r2SCAN predicts that O_i near the a-ZrO₂/a-Al₂O₃ interface (interface 1, 2.7 Å into a-ZrO₂, bonds to 1 Al + 1 O (q = +2) and to 3 Al (q = -2), Fermi energy at the top of the a-ZrO₂ valence band, relative to O₂ molecules) (remark: one site in one model; includes a wider rearrangement of the stack; the defect moves or rebonds away from this site; its depth differs with its charge; not checked against measurements) has a formation energy (charge +1) of 0.55 eV.

DD-RSH-CAM predicts that oxygen-site arsenic (As_{O}) in trigonal YOF (remark: a charge may not be stable; the host's gap may be too wide; this method missed its lab check) has a transition level above valence band (+1/0) of 4.46 eV, a transition level below conduction band (+1/0) of 4.07 eV, a transition level above valence band (0/-1) of 4.55 eV and a transition level below conduction band (0/-1) of 3.97 eV.

r2SCAN ΔSCF on r2SCAN+rVV10 geometries predicts that a Cl atom (bonded to Mo; one of 2 alike) of intact adsorbed MoO2Cl2 on zb-ZnS(110) with one H₂S per outermost Zn, 1/3 dissociated into SH + H (surface coverage 0.82 nm⁻²) (remark: not checked against measurements; the surface is metastable, as it has a lower form) has a core-level Cl 2p3/2 binding-energy shift (relative to Cl bonded to Mo in gaseous MoO2Cl2) of -3.02 eV, an initial-state part of the Cl 2p3/2 shift (relative to Cl bonded to Mo in gaseous MoO2Cl2) of -1.54 eV and a final-state (screening) part of the Cl 2p3/2 shift (relative to Cl bonded to Mo in gaseous MoO2Cl2) of -1.48 eV.

LAK on r2SCAN geometries gives an O atom (bonded to 1 In and 3 Zn; 3.75 Å from the defect) at an O vacancy (charge +2; the missing O was bonded to 1 In and 3 Zn; nearest metals Zn at 1.8 Å, In at 2.5 Å, Zn at 2.5 Å, Zn at 2.6 Å and In at 3.3 Å) in amorphous In-Zn oxide (In:Zn = 1:2) (remark: such values missed their lab check; a learned potential made the glass; includes a lasting rearrangement of the glass) a quadrupole coupling C_Q of ¹⁷O of -1.75 MHz.

harmonic transition-state theory on r2SCAN+rVV10//rev-vdW-DF2 gives the reaction HCOOH* → HCO* + OH* on Ru(10-15) precovered with 1.2 dmpd per nm² (1.69 nm² cell, dmpd: 2,4-dimethylpentadienyl) (remark: the same calculation in rev-vdW-DF2 missed its lab check on clean surfaces' barriers; any barrier to entering the layer is left out) a log10 of the reaction probability per collision from the gas (300 °C, if the layer doesn't block it) of 0.0.

r2SCAN+rVV10 gives the etch step (*O)3Si(NH2) + H2O(g) → (*O)3Si(OH) + NH3(g) (H2O replacing NH2) on (101) α-cristobalite SiO₂ bearing 4.9 NH₂ groups per nm² (1.63 nm² surface cell) (remark: the surface is metastable, as it has a lower form) a length of the new Si-O bond in the product of 1.62 Å.

ωB97X-D3(BJ) gives the gas-phase reaction of MoO₂F₂ with HN(CH₃)₂ giving MoO₂(N(CH₃)₂)F and HF an activation entropy at 298 K and 1 bar (from separated reactants, singlet path) of -167.4 J/(mol K) and a zero-point contribution to the activation enthalpy (from separated reactants, singlet path) of -3.0 kJ/mol.

one-shot HSE06 on r2SCAN+rVV10 orbitals and geometries gives a free-standing β-Ga₂O₃ (010) slab (C2/m phase) with 9 cation layers (indices defined for lattice constants 12.2, 3.0, 5.8 Å, nothing adsorbed) (remark: not checked against measurements; the k-mesh can miss a band edge) an electron affinity (from the bulk band edge, mean of both faces) of 5.14 eV.

r2SCAN+rVV10 predicts that the band of the rock of CH3 bonded to Ge (mixed with the scissor of GeH2 bonded to C and Si; the higher in wavenumber of 2 such; one mode per cell) at the reacting site after the step GeH3CH3(g) → GeH2CH3* + H* (at the two atoms of one dimer (bare Si and bare Si)) on clean 2×1-reconstructed Si(001) surface (cell area 2.4 nm²) (remark: the product may have lower forms) has a share of the named motion in the band of 57 %.

r2SCAN gives an O atom (bonded to 2 In and 2 Ga; 3.97 Å from the defect) at an O vacancy holding one H (charge -1; as H on metal; the missing O was bonded to 2 In and 2 Zn; nearest metals In at 1.7 Å, Zn at 1.9 Å, In at 2.1 Å, Zn at 2.4 Å and Ga at 3.4 Å) in amorphous InGaZnO4 (cooled at 3 K/ps) (remark: such values missed their lab check; a learned potential made the glass; it may ionize in a larger cell; metals trap two of the electrons, and in HSE06 such forms are almost never as stable as charge +1) a quadrupole coupling C_Q of ¹⁷O of -2.54 MHz and a field-gradient asymmetry η of 0.69.

HSE06 on r2SCAN geometries predicts that a Zn atom (bonded to 5 O; to 4 O without the defect; 2.53 Å from the defect) at interstitial H (charge -1; as H on metal; nearest metals Zn at 1.9 Å, In at 1.9 Å, Zn at 2.2 Å, Zn at 2.5 Å and Zn at 3.2 Å) in amorphous indium gallium zinc oxide with an atomic ratio of In:Ga:Zn = 1:1:4 (remark: such values missed their lab check; a learned potential made the glass; usually not the lowest form at this charge; includes a lasting rearrangement of the glass) has a quadrupole coupling C_Q of ⁶⁷Zn of -30.4 MHz.

r2SCAN+rVV10 predicts that a neutral Ga atom on Si's site in H-covered Si(001)-2×1 (2.36 nm² cell) (remark: its k-points omit Γ, so the gap may be too wide) has a highest occupied level of the slab (with Ga in the top atomic layer, without that site's H, relative to vacuum) of -4.96 eV and a lowest unoccupied level of the slab (with Ga in the top atomic layer, without that site's H, relative to vacuum) of -3.64 eV.

ωB97M-V//ωB97X-D3(BJ) gives the reactant complex (RC) for the ligand-exchange reaction Ta(CH₃)₂Cl₃ + Al(CH₃)₃ → Ta(CH₃)₃Cl₂ + Al(CH₃)₂Cl in the gas phase (multiplicity: singlet) (remark: not checked against measurements) an enthalpy at 298 K relative to the separated reactants of -30.9 kJ/mol.

RPBE//r2SCAN+rVV10 gives an initially bare α-MoO₃(010) slab carrying 0.8 adsorbed HCl per nm² (1.29 nm² surface cell) (remark: the slab may be too thin) a shift of the vacuum level from the unmodified surface (against the potential deep in the slab) of 0.02 eV.

G0W0 from r2SCAN + r2SCAN relaxation energies predicts that a palladium interstitial (Pdᵢ) in GaAl₇N₈ (Cm, #8) (atomically ordered alloy) (remark: a lower state may be missing; less sure for a partly filled d or f shell; a charge may not be stable; an unsure finite-size correction; the host's gap may be too narrow; not converged with the cell's size; not checked against measurements) has a transition level above valence band (+4/+3) of 0.01 eV.

r2SCAN predicts that vacancy-mediated antimony diffusion on the silicon sublattice in 3C-SiC (path: the lowest for long-range travel, charge 0) (remark: not checked against measurements) has a lowest principal value of the saddle's elastic dipole less the ground state's orientation average (positive if it expands the crystal) of 2.9 eV, a middle principal value of the saddle's elastic dipole less the ground state's orientation average (positive if it expands the crystal) of 17.9 eV and a highest principal value of the saddle's elastic dipole less the ground state's orientation average (positive if it expands the crystal) of 27.4 eV.

LAK on r2SCAN geometries predicts that a Ga atom (bonded to 4 O; 2.22 Å from the defect) at interstitial H (charge -1; as a hydroxyl; nearest metals Ga at 2.2 Å, Zn at 2.4 Å, Zn at 2.5 Å, Ga at 2.5 Å and Zn at 2.6 Å) in amorphous indium gallium zinc oxide with an atomic ratio of In:Ga:Zn = 1:2:1 (remark: such values missed their lab check; a learned potential made the glass; metals trap two of the electrons, and in HSE06 such forms are almost never as stable as charge +1; includes a lasting rearrangement of the glass) has a quadrupole coupling C_Q of ⁷¹Ga of 9.6 MHz.

r2SCAN predicts that CrSi2 (P6222) (C40 structure, in shear on (11-21) along [1-100], other stresses relaxed) has a lowest phonon frequency (of the zone-centre optical modes, negative if imaginary, at 21% shear strain) of 5.37 THz.

HSE06 on r2SCAN+rVV10 geometries gives (Zn, Sn)-codoped w-AlN with Zn on 8.33% and Sn on 8.33% of cation sites (unstressed, one Al₄₀Zn₄Sn₄N₄₈ SQS, uniform polarity inversion across the flat-layer hexagonal state) a calculated band gap (at the transition state) of 3.3 eV.

r2SCAN+rVV10 gives a bilayer of H-WSTe (Te-W-S from the bottom) on H-WSTe (S-W-Te from the bottom) with its upper layer shifted 5/12 of the cell's long diagonal from AbA AbA stacking (sites lettered from the bottom, anions in capitals, AbA BcB is at 1/3) (remark: not checked against measurements) an energy relative to AbA BcB stacking of 6.95 meV per unit cell, an interlayer spacing between the facing atomic planes of 3.788 Å and an electrostatic potential step (vacuum above minus below) of -10.6 mV.

binary-encounter-Bethe (BEB) theory on G0W0 levels//ωB97X-D3(BJ) predicts that gaseous AlClBr (name: bromochloroaluminium) (remark: not checked against measurements) has a total electron-impact ionization cross section at 70 eV of 10.8 Å², a total electron-impact ionization cross section at 100 eV of 9.99 Å², a total electron-impact ionization cross section at 200 eV of 7.38 Å², a total electron-impact ionization cross section at 500 eV of 4.09 Å² and a total electron-impact ionization cross section at 1000 eV of 2.42 Å².

ωB97M-V/SMD//B3LYP-D4 with no outer waters predicts that the aqueous conversion of [Cu(C4H4O5)(H2O)3]⁻ (roughly seesaw, singlet, ligand bound by 1 carboxyl O, protonated at alcohol O) to [Cu(C4H4O5)(H2O)2]⁻ (T-shaped, singlet, ligand bound by 1 carboxyl O, protonated at alcohol O) (balanced by liquid water; ligand, in any protonation state: L-malate) (remark: not checked against measurements) has a standard Gibbs energy change at 25 °C of 6.2 kJ/mol.

r2SCAN predicts that (Y,Ti):HfO₂, tetragonal P42/nmc, 12.5% Y plus 6.25% Ti cation-site substitution with compensating vacancies on 3.12% of O sites (zero external stress, random alloy modelled by one Hf₂₆Y₄Ti₂O₆₂ SQS) (remark: the same calculation in r2SCAN+rVV10 missed its lab check; the polar phase is strongly distorted; the tetragonal cell is distorted, and is tetragonal only on average) has an energy relative to the polar Pca21 phase of -15.4 meV per formula unit.

r2SCAN+rVV10 predicts that antipolar orthorhombic (Pbca) HfO2 with N on 3.12% of the anion sites and H on 3.12% of the anion sites (Hf₃₂O₆₀N₂H₂ supercell, cell shape and volume relaxed to zero stress) (remark: not checked against measurements) has a shortest edge of the pseudocubic cell of 4.993 Å, a middle edge of the pseudocubic cell of 5.063 Å and a longest edge of the pseudocubic cell of 5.216 Å.